First-principles data

Pt(PF₃)⁻(g) → Pt⁻(g) + PF₃(g)
functional: ωB97M-V//ωB97X-D3(BJ)
remark: not checked against measurements; includes a large, rough spin-orbit shift
dissociation energy (T = 0 K): 2.07 eV

fragmentation pathway [Si₂H₅Cl]⁺ → SiH₃SiHCl + [H]⁺ (gas phase), parent molecule: chlorodisilane
functional: ωB97M-V//ωB97X-D3(BJ)
remark: not checked against measurements
dissociation energy (T = 0 K): 7.67 eV

gas-phase reaction La(OH)₂⁻ → La(OH)⁻ + OH
functional: ωB97M-V//ωB97X-D3(BJ)
remark: not checked against measurements
dissociation energy (T = 0 K): 5.37 eV

SeBr⁺ formation from gaseous SeHBr⁺ by neutral loss of H
functional: ωB97M-V//ωB97X-D3(BJ)
remark: not checked against measurements
dissociation energy (T = 0 K): 2.84 eV

gas-phase dissociation GeF(dmamp)⁻ (rearranged) → GeF⁻ + dmamp, dmamp: 1-dimethylamino-2-methyl-2-propoxo
functional: ωB97M-V//ωB97X-D3(BJ)
remark: not checked against measurements; the ion is at best metastable; a dipole-bound anion wouldn't show in this basis
dissociation energy (T = 0 K): 3.65 eV

gas-phase dissociation Ta(NtBu)(NEtMe)3⁺ → Ta(NtBu)(NEtMe)2 + NEtMe⁺ (rearranged)
functional: ωB97M-V//ωB97X-D3(BJ)
remark: not checked against measurements
dissociation energy (T = 0 K): 2.23 eV

the gas-phase dissociation CoF2⁺ → CoF + F⁺
functional: ωB97M-V//ωB97X-D3(BJ)
remark: not checked against measurements; a ground state's spin is unsure; spin-contaminated
dissociation energy (T = 0 K): 11.43 eV

gas-phase dissociation SiMe3(acac)⁻ → SiMe2(acac)⁻ (rearranged) + CH3, acac: acetylacetonato
functional: ωB97M-V//ωB97X-D3(BJ)
remark: not checked against measurements
dissociation energy (T = 0 K): 2.12 eV

gas-phase dissociation EtNH2⁺ → CH2NH2 + CH3⁺, parent molecule: ethylamine
functional: ωB97M-V//ωB97X-D3(BJ)
remark: not checked against measurements
dissociation energy (T = 0 K): 4.48 eV

MoI₂⁻ + O dissociation channel of isolated MoOI₂⁻
functional: ωB97M-V//ωB97X-D3(BJ)
remark: not checked against measurements
dissociation energy (T = 0 K): 6.02 eV

gas-phase dissociation ZrCl4(SMe2)⁺ (in loosely held pieces) → ZrCl3(SMe2)⁺ + Cl
functional: ωB97M-V//ωB97X-D3(BJ)
remark: not checked against measurements
dissociation energy (T = 0 K): 1.90 eV

the gas-phase dissociation NiClBr⁺ → NiCl + Br⁺
functional: ωB97M-V//ωB97X-D3(BJ)
remark: not checked against measurements; a ground state's spin is unsure; an electronic state is unsure
dissociation energy (T = 0 K): 4.05 eV

gas-phase reaction Cr(CO)₄⁻ → Cr(CO)₃⁻ + CO
functional: ωB97M-V//ωB97X-D3(BJ)
remark: not checked against measurements; the double hybrid and the other functionals disagree; a ground state's spin is unsure
dissociation energy (T = 0 K): 1.66 eV

the gas-phase dissociation AlMe2(NMe3)⁺ → AlMe(NMe3) + CH3⁺
functional: ωB97M-V//ωB97X-D3(BJ)
remark: not checked against measurements
dissociation energy (T = 0 K): 7.46 eV

fragmentation pathway [VCl₃(SH)]⁺ → VCl₂(SH) + [Cl]⁺ (gas phase)
functional: ωB97M-V//ωB97X-D3(BJ)
remark: not checked against measurements; unsure, as CCSD(T) disagrees
dissociation energy (T = 0 K): 6.71 eV

SnFCl⁻ + F dissociation channel of isolated SnF₂Cl⁻
functional: ωB97M-V//ωB97X-D3(BJ)
remark: not checked against measurements
dissociation energy (T = 0 K): 5.52 eV